First-principles data

According to r2SCAN meta-GGA, Sc2InN3 [Immm] has an energy of mixing from ScN and InN in the Fm-3m structure of 37.34 meV/atom.